Simulation summary

Calculations on Cd1 O5 Ti2 (space group No. 63) with DFT (r2SCAN) (remark: without LO-TO splitting) yield a highest-frequency Γ mode without LO–TO splitting of 969 cm-1.

With r²SCAN+rVV10, we obtain for Ag2ZnSiS4 (space group I-4) (remark: without LO-TO splitting) a highest-frequency Γ mode without LO–TO splitting of 503 cm-1.